Calculated properties

Ru₄PdSi₅ (110) (P4/mmm, #123), 4.1 Å thick film by r²SCAN → computed bandgap energy 0.00 eV
LuSeO₃F (010) (P2₁/m, #11), 13.8 Å thick film by HSE (remark: doubtful: the cells may differ in a second way, such as a distortion that only some of them made, so their differences needn't come from the stated change) → computed bandgap energy 5.43 eV
Ti3Pd4In2 (P-3m1), (10-10) surface, 7.7 Å film by GGA-PBEsol → computed bandgap energy 0.00 eV
TaSnSSe₃ (Pm, #6), 2D slab, number of layers: 4 by rVV10 → computed bandgap energy 0.00 eV
lithium hexahydridoplatinate(IV) (Li₂PtH₆) (Fm3̄m, #225) by HSE → computed bandgap energy 3.88 eV
CsTl₂NbTe₃Se (Cm, #8) by HSE → computed bandgap energy 2.20 eV
ordered Cd₀.₆₂₅Hg₀.₃₇₅O (P1, #1) by LDA → computed bandgap energy 0.61 eV
Sc3In2Se6, (010) film, about 12 Å thick (on the ordered crystal's own axes), with Al for the outermost In by HSE → computed bandgap energy 0.00 eV
Ag₂In₃ (100) (C2/m, #12), 9.0 Å thick film by HSE → computed bandgap energy 0.00 eV
ordered K₀.₅Na₀.₅C (Pnma, #62) by SCAN+rVV10 → computed bandgap energy 4.48 eV
HfTiTaPd (110) (P4mm, #99), 4.6 Å thick film by r²SCAN → computed bandgap energy 0.00 eV
Pt4CuSn (C2/m), (100) surface, 6.6 Å film by GGA-PBEsol → computed bandgap energy 0.00 eV
BaAgSeF (100) (P4/nmm, #129), 6.5 Å thick film by r²SCAN → computed bandgap energy 1.39 eV
LaSc₂Ni (110) (P4/mmm, #123), 4.6 Å thick film by HSE → computed bandgap energy 0.00 eV
BaBiS2F (P4/nmm) by HISS+SOC → computed bandgap energy 0.94 eV
SnPb₅O₈ (P2/m, #10) by HSE → computed bandgap energy 1.75 eV